formula, symmetry, theory, result
GaCaI3, #12, r2SCAN+rVV10, mean Bader charge (Ca) 1.51 e; mean Bader charge (Ga) 0.58 e; mean Bader charge (I) -0.70 e
RuS, #129, r2SCAN+rVV10, elastic constant (C11) 191 GPa; elastic constant (C12) 167 GPa; elastic constant (C13) 30.2 GPa; elastic constant (C33) 36.4 GPa; elastic constant (C44) 13.5 GPa; elastic constant (C66) 159 GPa
Ta2CoO6, #150, r2SCAN+U, gap slope with pressure -9.3 meV/GPa; theoretical gap slope with log volume 2.06 eV; theoretical least direct gap slope with log volume 2.28 eV; log moment slope with log volume 0.03; hydrostatic bulk modulus 223 GPa
UCa2K3O6, #12, r2SCAN+U, net magnetic moment 0.08 μB/atom
PuCa3Na2O6, #12, r2SCAN shifted to the HSE06 gap, onset of direct absorption at 1 per μm 3.57 eV; theoretical onset above band gap 0.10 eV; onset of direct absorption at 10 per μm 5.87 eV; direct absorption at 589 nm 0.00 per μm; efficiency of an ideal solar cell 0.5 μm thick by direct absorption 0.6 %
La9AlSn2, P4/mmm, r2SCAN, states at the Fermi level per eV per atom of its element (La 5d) 1.30; states at the Fermi level per eV per atom of its element (La 4f) 0.14; states at the Fermi level per eV per atom of its element (Al 3p) 0.40; states at the Fermi level per eV per atom of its element (Sn 5s) 0.012; states at the Fermi level per eV per atom of its element (Sn 5p) 0.27
MnCmO4, #141, r2SCAN+U, nearest neighbours (Mn–O) 1.69 Å; nearest neighbours (Cm–O) 2.38 Å
AuMg2, #62, r2SCAN, interband ε2 (0.5 eV) 84; interband ε2 (0.75 eV) 52; interband ε2 (1 eV) 38; interband ε2 (1.25 eV) 30; interband ε2 (1.5 eV) 18; interband ε2 (2 eV) 12
GaNiLa2Se5, #36, r2SCAN, field gradient Vzz (Ni) 18.4 ×10²¹ V/m²; field gradient's asymmetry (Ni) 0.57; quadrupole coupling size (Ni) 72.2 MHz; highest NQR line (Ni) 38.0 MHz; field gradient Vzz (Ga) 1.42 ×10²¹ V/m²; field gradient's asymmetry (Ga) 0.44
V2AgF11, #140, r2SCAN, electron mass (in the ab plane) 33 m_e; electron mass (along c) 39 m_e
Zn5Pt2Ca, #71, r2SCAN, shear modulus 24.0 GPa; Young's modulus 65.0 GPa; Poisson ratio 0.36; density 8.91 g/cm³; hydrostatic bulk modulus 72.9 GPa; universal anisotropy index 0.42
CsN2H5S2O6, #19, r2SCAN+rVV10, mean Bader charge (Cs) 0.93 e; mean Bader charge (N) -1.33 e; mean Bader charge (H) 0.50 e; mean Bader charge (S) 3.84 e; mean Bader charge (O) -1.41 e
TaNbTe4, P-6m2, r2SCAN+rVV10, states at the Fermi level 0.35 per eV per atom
Ir3Ni2Fe, #12, r2SCAN, resistivity times mean free path along worst axis 14.2 ×10⁻¹⁶ Ω m²
Cr2WSi6, #21, r2SCAN, cohesive energy with spin-orbit coupling 4.94 eV/atom
IrRh5S8, #216, r2SCAN, mean Bader basin volume (Rh) 14.7 Å³; mean Bader basin volume (Ir) 20.5 Å³; mean Bader basin volume (S) 17.6 Å³